Computed values

Q: What does r2SCAN+rVV10 give for 2H-MoSeS (space group P6_3mc, No. 186)?
A: The phonon cut-off frequency ν_max is 442 cm^-1, the average phonon frequency is 249 cm^-1, the Debye temperature from the mean phonon frequency is 477 K, the largest phonon band gap is 42 cm^-1, the energy of zero-point lattice vibrations is 46.3 meV atom⁻¹ and the heat capacity per unit mass at constant volume and 298 K is 0.317 kJ/(kg K).